Relaxed structures from a DFT study of perovskite LaLuO3; (111) film at -2% biaxial strain

They can include metastable forms, forms that only their symmetry keeps from distorting, and reference structures, such as a clean host or a free molecule. Many lattices were held, and may come from another functional. Learned potentials proposed many of the starting structures, and made any amorphous part.

A crystal, started in the perovskite structure (LaLuO3), relaxed in PBEsol while clamped as a (111) film:
{"group": "P2_1/c", "cell": {"a": 8.163, "b": 5.735, "c": 5.945, "beta": 91.96}, "sites": [["La", "4e", 0.2487, 0.5142, 0.4493], ["Lu", "2c", 0, 0, 0.5], ["Lu", "2d", 0.5, 0, 0.5], ["O", "4e", 0.0618, 0.6932, 0.6971], ["O", "4e", 0.2505, 0.1203, 0.5498], ["O", "4e", 0.4362, 0.6983, 0.6978]]}

A crystal, started in the perovskite structure (LaLuO3), relaxed in r2SCAN+rVV10 while clamped as a (111) film:
{"group": "P2_1/c", "cell": {"a": 8.186, "b": 5.752, "c": 5.961, "beta": 91.94}, "sites": [["La", "4e", 0.2489, 0.5131, 0.4503], ["Lu", "2c", 0, 0, 0.5], ["Lu", "2d", 0.5, 0, 0.5], ["O", "4e", 0.0602, 0.6931, 0.6971], ["O", "4e", 0.2504, 0.1172, 0.5473], ["O", "4e", 0.4387, 0.6972, 0.697]]}

A crystal, started in the perovskite structure (LaLuO3), relaxed in LDA while clamped as a (111) film:
{"group": "P2_1/c", "cell": {"a": 8.093, "b": 5.689, "c": 5.903, "beta": 91.95}, "sites": [["La", "4e", 0.2487, 0.5145, 0.4482], ["Lu", "2c", 0, 0, 0.5], ["Lu", "2d", 0.5, 0, 0.5], ["O", "4e", 0.0613, 0.6929, 0.6971], ["O", "4e", 0.2505, 0.1198, 0.5491], ["O", "4e", 0.4362, 0.6991, 0.6987]]}
